- (110) C4N4S3 surface (Pbcn): r²SCAN+rVV10 VBM depth below vacuum 6.57 eV
- (010) Cl3KSn surface (Pnma): r²SCAN+rVV10 VBM depth below vacuum 5.15 eV